First-principles data

[r²SCAN with a full core hole] InGaZnO4 in the amorphous state, O atom (neighbours Ga at 1.90 Å (which has 4 O), In at 2.13 Å (5 O), In at 2.14 Å (5 O); 2.67 Å from the defect) at an O vacancy (charge 0; the missing O was bonded to 1 In, 1 Ga and 1 Zn; nearest metals In at 1.8 Å, Zn at 1.9 Å, Ga at 2.3 Å, In at 2.9 Å and In at 3.5 Å), 1 eV broadening, energy scale calibrated to ZnO's measured peak (remark: such values missed their lab check; a learned potential made the glass): onset of the O K-edge absorption (where the cross-section reaches 0.25 Mb) = 531.50 eV, centroid of the O K-edge absorption (over 528 to 548 eV) = 538.55 eV, peak energy of the O K-edge absorption (1st of 3 peaks) = 532.8 eV, peak energy of the O K-edge absorption (2nd of 3 peaks) = 536.5 eV, peak energy of the O K-edge absorption (3rd of 3 peaks) = 542.7 eV